## *CH3CH(CH3)OH → *CH3CH(CH3)O + *H on CO*-precovered Rh(111), 9.9 CO* nm⁻², 1.01 nm² cell
harmonic transition-state theory on rev-vdW-DF2 results
remark: this method missed its lab check on clean surfaces' barriers; may be too fast, as any rise to the separated fragments isn't counted
log10 of the forward rate constant in s⁻¹ (200 °C): -0.9
log10 of the forward rate constant in s⁻¹ (300 °C): 1.5
log10 of the forward rate constant in s⁻¹ (400 °C): 3.1
log10 of the reaction probability per collision from the gas (300 °C, if the layer doesn't block it): -10.7

## a-In–Ga–Zn–O with cation ratio In:Ga:Zn = 1:1:2, In atom (bonded to 6 O; 3.61 Å from the defect) at an O vacancy (charge 0; the missing O was bonded to 1 In, 1 Ga and 2 Zn; nearest metals Zn at 1.6 Å, In at 1.9 Å, Zn at 2.3 Å, Ga at 2.5 Å and Zn at 3.2 Å)
LAK on r2SCAN geometries results
remark: such values missed their lab check, which had only other elements; a learned potential made the glass; it may ionize in a larger cell; includes a lasting rearrangement of the glass
quadrupole coupling C_Q of ¹¹⁵In: 167 MHz

## bixbyite In2O3 in Ia-3, Mg on In's site next to Si on In's site, charge 0, on the In site with 6 O at 2.13 to 2.23 Å
r²SCAN results
remark: such values missed their lab check
initial-state O 1s binding-energy shift from the perfect crystal (one atom 1.1 Å from the defect's centre): -0.27 eV
initial-state O 1s binding-energy shift from the perfect crystal (one atom 2.4 Å from the defect's centre): -0.38 eV
initial-state O 1s binding-energy shift from the perfect crystal (one atom 2.5 Å from the defect's centre): 0.38 eV
initial-state O 1s binding-energy shift from the perfect crystal (one atom 2.6 Å from the defect's centre): 0.39 eV
initial-state O 1s binding-energy shift from the perfect crystal (one atom 2.7 Å from the defect's centre, the lower in value of 2 sorts there): -0.44 eV
initial-state O 1s binding-energy shift from the perfect crystal (one atom 2.7 Å from the defect's centre, the higher in value of 2 sorts there): -0.27 eV

## reaction Ir(CH2CHCHCH2)(Cp)* → Ir(Cp)* + CH2CHCHCH2* on Ir(111)
RPBE//rev-vdW-DF2 results
remark: this method puts whole depositions too far uphill
reaction energy (each species adsorbed separately): -2.45 eV